Calculated properties

## ordered BSe0.5S0.5 (Pmn21)
r2SCAN+rVV10 results
V/N: 14.1 Å^3/atom

## OH2Cl (Cm)
r2SCAN+D4 results
calculated bandgap energy: 3.24 eV